According to r²SCAN, an O atom (bonded to 3 In; 3.43 Å from the defect) at interstitial H (charge -1; as a hydroxyl; nearest metals Zn at 2.3 Å, In at 2.5 Å, Zn at 2.5 Å, In at 2.7 Å and In at 3.0 Å) in amorphous phase of In-Ga-Zn-O with 3:1:1 cation stoichiometry (remark: such values missed their lab check; a learned potential made the glass; metals trap two of the electrons, and in HSE06 such forms are almost never as stable as charge +1) has a C_Q(¹⁷O) of 3.94 MHz and a η (EFG) of 0.30. According to PW6B95-D3(BJ)//ωB97X-D3(BJ), the gas-phase abstraction Cu(N,N'-diisopropylacetamidinate) + NH2 → Cu(CH3CH(CH2)NC(CH3)NCH(CH3)CH3) + NH3 (iPr-amd: N,N'-diisopropylacetamidinate) (remark: the same calculation in ωB97M-V missed its lab check on activation energies; the saddle lies below the separated products) has a doublet TS enthalpy relative to isolated reactants (T = 298 K) of -67.2 kJ/mol. According to RPBE//rev-vdW-DF2, the reaction CH2CCH* → CH2C* + CH* on Pt(111) (remark: the barrier may be far too high, as the top wasn't joined to the reactant; no saddle, as the path falls straight to the products) has an E_max(proposed path) − E(adsorbed reactant) of 1.13 eV. At the r2SCAN ΔSCF on r2SCAN+rVV10 geometries level, a C atom (in C5H7O2; bonded to 3 H and C; one of 2 alike) of reacted acetylacetone (enol) (split into C5H7O2 (on Zr) and H (on O)) on clean (001) face of ZrO2 in the monoclinic phase (coverage 0.93 × 10¹⁴ cm⁻²) (remark: its lab check passed, but had no case like this; the surface is metastable, as it has a lower form; other products may be lower) shows a C 1s core-level binding energy (CLBE, from the surface's pre-adsorption vacuum level, aligned to one measured peak) of 290.80 eV. According to r²SCAN, Nb at an Zr site in a-Ru50Zr50 (averaged over sites) (remark: not checked against measurements; a learned potential made the glass; only 1 site gave a value; sites were chosen for an easy hop of the host's atom) has an attractive interaction energy with a neighbouring Zr vacancy (negative if repulsive) of -0.12 eV and a ΔE‡ for the hop into a neighboring Zr vacancy of 0.57 eV. At the PBEsol on rescaled r2SCAN geometries level, a free-standing 1.17 nm thick (112) film of Al3Hf (I4/mmm) (D022 structure, 5 atomic layers, 300 K, current along [11-1]) (remark: not checked against measurements) shows a Sharvin conductance per width G_Sh/W at a Fermi-level offset of -0.2 eV of 5.80 G₀/nm, a Sharvin conductance per width G_Sh/W at a Fermi-level offset of -0.1 eV of 5.65 G₀/nm, a Sharvin conductance per width G_Sh/W at a Fermi-level offset of +0.1 eV of 7.10 G₀/nm and a Sharvin conductance per width G_Sh/W at a Fermi-level offset of +0.2 eV of 6.75 G₀/nm. According to HSE06 on r2SCAN geometries, a Ga atom (neighbours O at 1.89, 1.91, 1.94 and 2.01 Å; H at 1.64 Å; nearest metal Zn at 2.91 Å; 1.64 Å from the defect) at an O vacancy holding one H (charge -1; as H on metal; the missing O was bonded to 3 Ga; nearest metals Ga at 1.5 Å, Ga at 2.0 Å, Zn at 2.7 Å, Ga at 2.8 Å and Zn at 3.4 Å) in amorphous Ga-Zn oxide (Ga:Zn = 2:1) (remark: such values missed their lab check; a learned potential made the glass; metals trap two of the electrons) has a ⁷¹Ga quadrupole coupling C_Q (eQV_zz/h) of -14.5 MHz and a η (EFG) of 0.57. At the rev-vdW-DF2 level, subsurface interstitial P under the stepped Rh(211) surface (1.4 P atoms/nm², most stable site 2.15 to 4.3 Å deep) (remark: this method missed its lab check on pure metals; a host atom moved far off its site; metastable, as a structure with a displaced host atom lies lower) shows an absorption energy of P relative to PH3(g) − 3/2 H2(g) (negative = exothermic) of 0.41 eV and an energy relative to adsorbed P of 3.37 eV. According to r²SCAN, an O atom (bonded to 1 In, 1 Ga and 1 Zn; 2.97 Å from the defect) at an O vacancy holding two H (charge 0; as two H on metals; the missing O was bonded to 1 In, 1 Ga and 2 Zn; nearest metals Zn at 1.9 Å, Zn at 2.0 Å, In at 2.2 Å, Ga at 2.3 Å and Ga at 3.6 Å) in amorphous phase of In-Ga-Zn-O with 1:4:1 cation stoichiometry (remark: not checked against measurements; a learned potential made the glass; includes a lasting rearrangement of the glass; with the core hole its sign may differ) has an initial-state contribution to the O 1s binding energy shift from the average over O atoms in the defect-free film of -0.20 eV and an initial-state ΔBE(O 1s) vs. the same atom without the defect of 0.15 eV. According to ωB97X-D3(BJ), the gas-phase WH2Br3···SiH4 adduct formed prior to ligand exchange to WH3Br2 and SiH3Br (spin multiplicity 2) has a length of the W–Br bond that is cleaved in the reaction of 2.44 angstrom, a bond order (Mayer) of the W–Br bond broken on going from reactants to products of 1.03, a length of the Si–H bond that is cleaved in the reaction of 1.54 angstrom, a bond order (Mayer) of the Si–H bond broken on going from reactants to products of 0.62, a W–H separation for the bond created by the reaction of 1.90 angstrom and a MBO of the W–H bond that forms in the reaction of 0.30. At the PBEsol ΔSCF on r2SCAN+rVV10 geometries level, an N atom (in C6H18N3Si; bonded to 2 C and Si) of reacted SiH(NMe2)3 (split into C6H18N3Si (on Ta) and H (on Ta)) on adsorbate-free Ta (110) facet (coverage 0.81 × 10¹⁴ cm⁻²) (remark: its lab check passed, but had no case like this; other products may be lower) shows a N 1s core-level binding energy relative to E_F (calibrated against one experimental peak) of 398.64 eV. According to G0W0@ωB97X-D3(BJ)//ωB97X-D3(BJ), gaseous InMe3(C2H4) (name: (ethylene)trimethylindium) (remark: not checked against measurements) has a binding energy of occupied level 2, counted from the highest, with levels of like energy grouped of 10.8 eV, a binding energy of occupied level 3, counted from the highest, with levels of like energy grouped of 13.3 eV, a binding energy of occupied level 4, counted from the highest, with levels of like energy grouped of 13.3 eV, a binding energy of occupied level 5, counted from the highest, with levels of like energy grouped of 13.8 eV, a binding energy of occupied level 6, counted from the highest, with levels of like energy grouped of 15.5 eV and a binding energy of occupied level 7, counted from the highest, with levels of like energy grouped of 17.0 eV. At the r²SCAN level, C on Si's site near the interface of Al2O3 on 4H-SiC(0001) (0.6 Å into the 4H-SiC from interface 2, the C face, (000-1), of 4H-SiC against Al2O3, at a site bonded to 4 C) (remark: one site in one model; includes a wider rearrangement of the stack; not converged with the cell's size; the same calculation in HSE06 missed its lab check) shows a thermodynamic transition level ε(-1/-2) relative to the 4H-SiC valence band maximum of 2.48 eV. At the HSE06 level, Ag_Hf in HfZrO4 (Pc) (polar orthorhombic phase, Hf and Zr in alternate (001) planes, charge 0, spin 1/2, about C1 symmetry, nucleus: Zr with 7 O at 2.02 to 2.27 Å, 2.1 Å from the atom with the most spin) (remark: hardly checked against measurements for such a metal; the isotropic part lacks core polarization) shows a ⁹¹Zr anisotropic hyperfine coupling constant b (A∥ = a + 2b) of -0.38 MHz. According to HSE06, oxygen vacancy in amorphous mixed Ga–Zn oxide, metal ratio Ga:Zn = 1:5 (structure 6, 150 atoms per cell) (remark: a learned potential made the glass; not checked against measurements; corrected for the glass's own relaxation) has a long-range diffusion barrier relative to the most stable site, q = +2 of 1.65 eV. According to transition-state theory with Eckart tunneling on r2SCAN-D4//ωB97X-D3(BJ), the reaction of TaHBr4 with H2 to form TaH2Br3 and HBr in the gas phase (remark: the same calculation in ωB97M-V missed its lab check on rates) has a log10 k_HPL at 100 °C (k in cm³/molecule/s) of -30.7, a log10 k_HPL at 200 °C (k in cm³/molecule/s) of -26.6, a log10 k_HPL at 300 °C (k in cm³/molecule/s) of -24.0 and a log10 k_HPL at 400 °C (k in cm³/molecule/s) of -22.1.